Ce3PtIn11 (P4/mmm): calculated and measured properties

Band gap. Calculations give 0.00 eV with r²SCAN. Measurements give 0 eV (a metal, no gap).